First-principles data

tetragonal Cu4NiPd3 (P4/mmm, #123) by r2SCAN -> Ni–Cu nearest-neighbor distance 2.44 Å, Pd–Cu nearest-neighbor distance 2.58 Å
orthorhombic IrVZr (Imma, #74) by r2SCAN -> d_NN(V–V) 2.50 Å, V–Ir nearest-neighbor distance 2.59 Å, Zr–V nearest-neighbor distance 2.97 Å
monoclinic FeMn2V8 (C2/m, #12) by r2SCAN -> V–Mn nearest-neighbor distance 2.50 Å, d_NN(V–V) 2.50 Å, V–Fe nearest-neighbor distance 2.52 Å
monoclinic Br6Cs2NaY (P21/c, #14) by r2SCAN+rVV10 -> Y–Br nearest-neighbor distance 2.77 Å, Na–Br nearest-neighbor distance 2.85 Å, Cs–Br nearest-neighbor distance 3.76 Å
monoclinic MnTe3V (P21/m, #11) by r2SCAN+rVV10 -> V–Te nearest-neighbor distance 2.68 Å, Mn–Te nearest-neighbor distance 2.71 Å
orthorhombic In10PtS10 (Pbam, #55) by r2SCAN+rVV10 -> In–S nearest-neighbor distance 2.41 Å, Pt–In nearest-neighbor distance 2.59 Å
tetragonal Al6CuGa (P4/mmm, #123) by r2SCAN -> d_NN(Al–Al) 2.72 Å, Cu–Al nearest-neighbor distance 2.72 Å, Ga–Al nearest-neighbor distance 2.79 Å
orthorhombic Ni2P3V4 (Amm2, #38) by r2SCAN -> Ni–P nearest-neighbor distance 2.24 Å, V–P nearest-neighbor distance 2.35 Å